compound & space group & case & functional & remark & result \\
\hline
Al$_{4}$PAs$_{2}$Sb & P$\bar{4}$m2 & - & optB88-vdW & - & volume 24 Å³/atom \\
Be2SnGeP4 & I-4 & on the lattice of Be2SnSiP4 & r2SCAN & - & mean nearest-neighbour (NN) spacing 2.221 angstrom; average nearest-neighbor distance at the 4-coordinate Ge site 2.330 angstrom \\
Ga$_{2}$Al$_{4}$N$_{3}$P$_{3}$ & Cm & - & HSE06 & - & theoretical band gap E$_{g}$ 1.0 eV \\
Mg$_{3}$SSe$_{2}$ & Immm & - & LDA & - & theoretical direct gap E$_{g}$,dir 1.912 eV \\
BaHgBiH & P4/nmm & - & HSE06 & without LO-TO splitting & highest phonon wavenumber at q = 0 (without LO–TO splitting) 670 cm-1 \\
Rb$_{2}$MgCl$_{2}$Br$_{2}$ & I4/mmm & - & PBEsol & - & Debye temperature from elastic wave velocities 182.4 K \\
MoIr & Cmmm & - & LDA & - & DOS within ~0.2 eV of E$_{F}$ 0.826 states/eV per atom; average v$_{F}$ 4.030 10⁵ m/s \\
SrCaAu$_{2}$Zn$_{2}$ & C2/m & - & r2SCAN & - & volume 23 Å³/atom \\